Calculated properties

trigonal ordered WReS₂.₅Te₁.₅ [P3m1] / r²SCAN+rVV10 / mean density of states in a window of roughly ±0.4 eV centred on E_F: 0.347 states/eV per atom